Computed values

When KN3H8 in #20 is calculated with r²SCAN+rVV10, the rms displacement at 298 K (K, a) is 0.160 Å, the rms displacement at 298 K (K, b) is 0.168 Å, the rms displacement at 298 K (K, c) is 0.142 Å, the rms displacement at 298 K (N, a) is 0.181 Å, the rms displacement at 298 K (N, b) is 0.170 Å and the rms displacement at 298 K (N, c) is 0.175 Å.